Simulation summary

Formula, Symmetry, System, Functional, Remark, Result
Cl substituting for Si at the coincidence interface of tetragonal WSi2(110) with Ta-terminated WC-type TaN(0001), -, "substituting on the most compressed Si site, one solute atom per 0.71 nm², matched at 4:9 surface cells, rotated by 0.2°, TaN strained by 3.1% and 2.3%", r2SCAN, "not checked against measurements; an idealized interface, with no sites tried inside the TaN", "solute segregation energy, referenced to a substitutional site in bulk WSi₂ (negative values favour segregation) -0.01 eV"
N/Ru(101̄0) with 17.4 N atoms nm⁻² adsorbed on the originally clean surface, -, in-plane supercell area: 0.92 nm2, r²SCAN+rVV10, "a rebuilt layer, which a real surface needn't reach; r2SCAN+rVV10's magnetism here may be an artefact", "N_broken (back bonds, per cell) 40"
Si₃H₈* dissociation to SiH₃SiH₂SiH₂* and H* on the Co/Si-terminated CoSi(100) surface at a preadsorbed CO coverage of 3.4 nm⁻², -, periodic surface cell of 1.17 square nanometres, optB88-vdW//rev-vdW-DF2, the same calculation in rev-vdW-DF2 missed its lab check on clean surfaces' barriers; the clean surface's value is doubtful, "coverage-induced shift of the transition-state energy from its clean-surface value, both relative to the gas phase 0.87 eV"
bare TiO₂ anatase (101) surface, -, "C atom (bonded to 3 H and Al; C-Al 1.97 Å) of intact adsorbed AlMe2Cl, coverage = 0.86/nm2", r²SCAN ΔSCF on r²SCAN+rVV10 geometries, not checked against measurements, "chemical shift of the carbon 1s binding energy relative to carbon bound to 3 H and Al in vapour-phase dimethylaluminium chloride -1.59 eV; ΔEIS(C 1s) vs. C bonded to 3 H and Al in gaseous AlMe2Cl -0.20 eV; ΔEFS(C 1s) vs. C(3 H, Al) in AlMe2Cl(g) -1.39 eV"
NH₂- and NH-terminated a-Si₃N₄ (rearranged structure), -, "one impact of a neutral 50 eV Ar atom, angle of incidence 75° (normal = 0°), 0.93 Å from H 0.8 Å below the top and 1.55 Å from N 1.4 Å below the top, 0 K, frame of highest force on the projectile", r²SCAN molecular dynamics, "one trajectory, not a mean; a learned potential made the glass", force experienced by the projectile 14.7 eV/Å; d(projectile–nearest H) 1.72 Å; depth of the incident particle beneath the highest host atom (negative when above) -0.23 Å; projectile kinetic energy Ek 42.25 eV
dissociation of adsorbed PtF₆ into adsorbed PtF₅ and adsorbed F on the Si-terminated (011) surface of PtSi (b < a < c setting) precovered with 15.8 Si per nm², -, periodic surface cell of 1.58 square nanometres, rev-vdW-DF2, "this method missed its lab check on clean surfaces' barriers; the surface itself rearranges; the layer rearranges into a lower form than its reference; the search may have missed a lower arrangement of the layer; no saddle, as the path falls straight to the products; a reactant or product has no intact minimum; further bonds break past the saddle", E_max(proposed path) − E(gas-phase reactant) -7.19 eV
"hydroxylated α-cristobalite SiO₂(101) (single silanols, 4.9 OH/nm²)", -, "reaction O-SiH2(NHtBu)* + HCOOH → O-SiH2(O2CH)* + tBuNH2 (co-reactant's ligand exchange; following O-H* + SiH2(NHtBu)2 → O-SiH2(NHtBu)* + tBuNH2; the grafted Si is bonded to one O of the surface), computational cell spanning 1.63 nm^2", rev-vdW-DF2//r²SCAN+rVV10, r2SCAN+rVV10 missed its lab check on barriers; a barrierless path may exist; a higher saddle may lie on the way; a lower path may exist; the by-product is still bonded; the saddle covers only a later part of the step; the saddle covers only part of the step, "activation barrier for the reverse reaction, starting from the adsorbed products 0.01 eV"
adsorbate-free Ir(111), -, "band of the antisymmetric C-H stretch of CH3 bonded to Al (2 modes per cell) at the reacting site before the step Cl* + AlMe2* → AlMe2Cl (earlier: AlMe2Cl monomer dissociates at its bond to Cl), slab model with a cell area of 1.0 nm²", PBEsol, not checked against measurements, IR intensity per cell with the field normal to the surface 0.1 km/mol
the transition state of the gas-phase protolysis Ta(CH3)3Cl2 + HCl → Ta(CH3)2Cl3 + CH4, -, singlet path, ωB97X-D3(BJ), -, breaking Ta–C bond length 2.30 Å; Ta-C Mayer bond order (breaking bond) 0.80; breaking H–Cl bond length 1.44 Å; H-Cl Mayer bond order (breaking bond) 0.62; bond-forming Ta···Cl distance 2.83 Å; BO_Mayer(Ta–Cl) of the forming bond 0.36
platinum interstitial in amorphous Ta₅₀C₂₅N₂₅, -, "inserted into the largest voids, then relaxed, average over sites", PBEsol on r²SCAN geometries, the same calculation in r2SCAN missed its lab check; a learned potential made the glass; other atoms move most in some hops; the glass settled further at some sites; single hops understate the barrier to diffusion, lowest single-hop migration barrier 1.63 eV
the reaction acac* → CH3C(O)CHC(CH2)O* + H* on Al/Cu-terminated θ-CuAl2(101), -, acac: acetylacetonate, harmonic transition-state theory on r²SCAN+rVV10//rev-vdW-DF2, the same calculation in rev-vdW-DF2 missed its lab check on barriers, "log10 of the forward rate constant in s⁻¹ at 200 °C 2.6; log10 of the forward rate constant in s⁻¹ at 300 °C 4.2; log10 of the forward rate constant in s⁻¹ at 400 °C 5.4; log10(k_rev/s⁻¹) at 300 °C, per site at unit coverages 4.9"
the reaction SiClN(CH3)2* → N(CH3)2* + SiCl* on Co/Si-terminated CoSi2(110), -, -, r²SCAN+rVV10//rev-vdW-DF2, not checked against measurements, energy of reaction with all species adsorbed separately -0.84 eV
transition state of the gas-phase ligand metathesis of HfH₂Cl₂ with SiH₄ yielding HfH₃Cl and SiH₃Cl, -, singlet PES, ωB97X-D3(BJ), -, absolute value of the imaginary frequency 207 1/cm; d(Hf–Si) of the additional bond between the reactants 2.80 Å; Mayer bond order for the additional inter-reactant Hf-Si bond 0.33; d(Hf–H) of the additional bond between the reactants 2.29 Å; Mayer bond order for the additional inter-reactant Hf-H bond 0.16; Hirshfeld group charge Q of the atoms originating from the first reactant -0.05 e
amorphous oxide with a metal composition of In:Ga:Zn = 3:1:2, -, "Zn atom (bonded to 5 O; 3.76 Å from the defect) at an O vacancy with one H 2.0 Å away (charge -1; as H on metal; the missing O was bonded to 3 In; the metals nearest to the vacant site are In at 1.7 Å, In at 1.7 Å, In at 2.2 Å, Ga at 3.6 Å and Ga at 3.6 Å)", LAK on r²SCAN geometries, "such values missed their lab check; a learned potential made the glass; metals trap two of the electrons, and in HSE06 such forms are almost never as stable as charge +1", ⁶⁷Zn NQCC (C_Q) 12.4 MHz
adsorbate-free Ge(100) with buckled Ge-Ge dimers in a p(2×2) arrangement, -, "N atom (bonded to N and C, and to Ge of the surface) of intact adsorbed benzotriazole, coverage = 0.78/nm2", r²SCAN ΔSCF on r²SCAN+rVV10 geometries, "not checked against measurements; less sure, as electrons probably drifted into a level that the hole pulls down", core-level N 1s binding-energy shift (relative to N bonded to N and C in gaseous benzotriazole) 0.56 eV; final-state (screening) part of the N 1s shift (relative to N bonded to N and C in gaseous benzotriazole) -2.26 eV
amorphous oxide with a metal composition of In:Ga:Zn = 5:1:6, -, "O atom (bonded to 3 In; 3.16 Å from the defect) at an O vacancy holding one H (charge +1; as H on metal; the missing O was bonded to 2 In and 2 Zn; nearest metals Zn at 2.0 Å, In at 2.1 Å, In at 2.1 Å, Ga at 3.7 Å and Ga at 3.7 Å)", r2SCAN, such values missed their lab check; a learned potential made the glass; includes a lasting rearrangement of the glass, ¹⁷O quadrupolar coupling constant C_Q 4.39 MHz; quadrupole asymmetry parameter η 0.36
all-amorphous Al₂O₃-on-InGaZnO₄ stack, -, "O vacancy with 2 N in place of 2 O beside it (charge +3; spin moment 1 μB; 0.5 Å into the amorphous Al2O3 from the interface; nearest its centre are N at 0.7 Å, N at 1.1 Å and Al at 2.0 Å) in a stack", PBEsol on HSE06 geometries, atoms' shifts narrowly missed their lab check; one small model of the interface; includes a wider rearrangement of the stack; an unsure alignment; atoms move off their sites, defect-induced initial-state O 1s core-level shift for one atom 3.5 Å from the defect center 0.60 eV; defect-induced initial-state In 3d core-level shift for one atom 3.5 Å from the defect center 0.69 eV; defect-induced initial-state O 1s core-level shift for one atom 3.6 Å from the defect center 0.46 eV; initial-state O 1s core-level shift (CLS) in binding energy due to the defect for a single atom at 3.7 Å from its centre (lower in value of 2 inequivalent sites there) 0.14 eV; defect-induced O 1s XPS binding energy shift in the initial-state approximation for the one atom of the higher-valued of 2 types located 3.7 Å from the center of the defect 0.58 eV; defect-induced initial-state O 1s core-level shift for one atom 4.1 Å from the defect center 0.41 eV
GeTe, R3m, "polar rhombohedral structure, in compression along [10-10], other stresses relaxed", PBEsol, -, true stress in compression at 0.8% strain 0.65 GPa; true stress in compression at 2% strain 1.61 GPa; true stress in compression at 4% strain 3.17 GPa; true stress in compression at 6% strain 4.52 GPa; true stress in compression at 8% strain 5.43 GPa
glassy Ga₂O₃, -, one triplet O2 molecule, transition-state theory on r²SCAN+rVV10, "not checked against measurements; a learned potential made the glass; the search can miss sites where the gas takes an electron or reacts; uncertain by an order of magnitude or more; a real film may be far more permeable; in some cells the gas only turns or shifts at the saddle, or the gas is partly an ion, which semilocal DFT favours, or some of the gas's spin passes to the glass, or the barrier is only a lower bound for its path, or a lower path may be missing", "decadic logarithm of the gas permeability coefficient in mol/(m s Pa), low-concentration limit, 25 °C, median of 5 model cells -68.0; decadic logarithm of the gas permeability coefficient in mol/(m s Pa), low-concentration limit, 200 °C, median of 5 model cells -48.8; decadic logarithm of the gas permeability coefficient in mol/(m s Pa), low-concentration limit, 400 °C, median of 5 model cells -39.0"
single Zn atom adsorbed on 4H-SiC(0001) whose top-layer Si atoms each carry one H, -, -, r²SCAN+rVV10, -, "adatom–H bond length (shortest) at the lowest-barrier diffusion transition state 3.08 Å; transition-state height above the clean surface's topmost atom, for the lowest-barrier hop 2.63 Å; net Bader charge at the saddle point of the lowest-energy hopping path 0.02 e; absolute value of the Hirshfeld-projected spin moment on the adatom, easiest-hop TS 0.00 μ_B"
magnesia, -, "Na_Mg–V_Mg, charge -1, spin 1, about C2v symmetry, nucleus: O with 5 Mg at 2.02 to 2.07 Å, 3.08 Å from the atom with the most spin, mean of 2 alike", r²SCAN on HSE06 geometries, -, ¹⁷O NQCC 0.96 MHz; Voronoi atomic spin population ρ 0.102 electrons
perovskite (CaTiO₃)_8 containing 4 Ca-site Sr and 4 Ti-site Hf, -, "1 SQS cell, stress = 0", r²SCAN+rVV10, not checked against measurements; the perovskite cell's tilts and polarity may come from its cation order, excess energy over a mechanical mixture of 0.5 perovskite CaTiO₃ and 0.5 perovskite SrHfO₃ 120.9 meV per formula unit
amorphous In2O3, -, "In atom (bonded to 6 O; 3.76 Å from the defect) at an O vacancy holding two H (charge +2; as one H on metal and a hydroxyl; the missing O was bonded to 4 In; nearest metals In at 2.1 Å, In at 2.1 Å, In at 2.4 Å, In at 2.6 Å and In at 3.5 Å)", HSE06 on r²SCAN geometries, "such values missed their lab check, which had only other elements; a learned potential made the glass", ¹¹⁵In quadrupolar coupling constant C_Q 173 MHz
the reaction SiHCl3* → SiHCl2* + Cl* on Si-terminated IrSi(011) (axes b < a < c) precovered with 5.1 F per nm², -, 1.57 nm² cell, rev-vdW-DF2, this method missed its lab check on clean surfaces' barriers; the saddle has no imaginary mode on a rigid slab; the saddle is mainly another motion than the bond's breaking, "forward activation barrier from the adsorbed reactant 0.94 eV; ETS − E(separately adsorbed products) 1.57 eV; transition-state level on the energy profile, with the gas-phase reactant as zero 0.47 eV"
purple gold, Fm3̄m, "Al vacancy diffusion, self-diffusion, rich conditions limited only by precipitation of the pure elements or spontaneous vacancies, not by secondary compounds", RPBE on r²SCAN geometries, the same calculation in r2SCAN missed its lab check; diffusion in real samples may be far faster, "Ea for diffusion, equilibrium cv, Au-rich 1.72 eV; Ea for diffusion, equilibrium cv, Al-rich 2.35 eV"
Zr(CH3NCH2)(N(CH3)2) adsorbed on Al-terminated D023-ZrAl3(110), -, -, RPBE//rev-vdW-DF2, the same calculation in rev-vdW-DF2 missed its lab check, "ΔE_form (ref. Zr(s), CH₄(g), NH₃(g), H₂(g)) 3.36 eV"
bare Ag(111) substrate, -, "ordered monolayer of the alcohol C8H18O (R-OH → RO* + ½ H2, R = octyl), 2-molecule cell, 3.97 molecules/nm²", r²SCAN+rVV10 on rev-vdW-DF2 geometries, not checked against measurements, "ΔE_rxn per molecule (vs uncoated surface + gas, negative if favourable) -0.50 eV; bare-substrate work function 4.53 eV"
rutile-type TiO₂ with 1 Dy and 1 Ta substituted on the Ti sublattice per 16-formula-unit cell, -, "most stable configuration found, cell and ions fully relaxed, Cm symmetry, ideal rutile axes (a ≤ b)", PBEsol, not checked against measurements; the rutile cell can't hold a distortion that may lower it; functionals disagree on how polar it is; undoped rutile TiO2 comes out much too soft; includes local shifts around the defects, mean polar off-centring of titanium along the a axis 0.002 Å; polar displacement parallel to b averaged over titanium sites 0.002 Å; polar displacement parallel to c averaged over titanium sites 0.073 Å; ionic polarisation using formal charges 13.5 μC cm⁻²
organosilicate glass (SiCOH) with CH3/Si = 1 (Si₂₂C₂₂O₃₃H₆₆ model), -, "reaction Si-CH3 + HBr → Si-Br + CH4 of one molecule with one Si-CH3 bond, for one 1.85 Å Si–C bond selected for low product energy, attacked Si coordinated by 2 O and 2 C, leaving C by 3 H and 1 Si, at 111°, 111° and 112° to the breaking bond", PBE0-D3(BJ) on r²SCAN+rVV10 geometries, "barely checked against measurements; the glass is a bond-switching model; probably about 0.2 eV too low, to judge by coupled cluster on molecules", energy of the transition state with respect to the separated reactants (free molecule and glass) 1.13 eV; activation barrier ΔE‡ referenced to the molecule's most stable precursor state at the bond 1.48 eV
near-interface C_O in an a-HfO₂/a-InGaZnO₄ stack, -, distance from interface 2 into the amorphous InGaZnO₄: 1.0 Å, HISS, one site in one model; one charge is only metastable; the glass itself may hold the carrier; includes a wider rearrangement of the stack; the same calculation in HSE06 missed its lab check, (+6/+5) charge transition level above the a-InGaZnO₄ VBM 3.98 eV; (+1/0) charge transition level above the a-InGaZnO₄ VBM 3.66 eV
ordered Hf₀.₅Zr₀.₅O₂, Pc, "F_O–W_Hf, polar orthorhombic phase, Hf and Zr in alternate (001) planes, charge -1, spin 1, on the O site with 2 Hf and 1 Zr at a mean 2.11 Å, about C1 symmetry, nucleus: Zr with 7 O at 2.04 to 2.28 Å, 3.39 Å from the atom with the most spin", HSE06, -, Voronoi atomic spin population ρ 0.009 electrons; s-projected spin magnetization within the atom's PAW sphere 0.003 electrons; Nd↑ − Nd↓ in the atom's PAW sphere 0.007 electrons
N on O's site with added H near the interface of amorphous SiO2 on amorphous InGaZnO4 (model 2), -, 1.5 Å into the amorphous InGaZnO4 from interface 1, HISS, one site in one model; a metastable level in HSE06; the passivant doesn't stay bonded at the defect; a nearby site is lower; a lower state of another sort isn't counted; includes a wider rearrangement of the stack; an unsure charge correction; its depth differs with its charge; the same calculation in HSE06 missed its lab check, (+5/+4) charge transition level above the a-InGaZnO₄ VBM 2.51 eV